r2SCAN+rVV10 gives AgI (space group Cmcm, No. 63) a density of 6.85 g/cm³ and a cohesive energy of 2.57 eV/atom. In the lab, AgI (phase not stated) shows a density of 5.67 g/cm³ (298 K) and a cohesive energy of 109 kcal/mol.

DFT (r2SCAN) predicts that ZrAs2 (space group P4/nmm, No. 129) has a density of 6.92 g/cm³, an energy above competing phases of 25 meV/atom, a cohesive energy of 4.74 eV/atom and a states at Fermi level of 0.33 per eV per atom.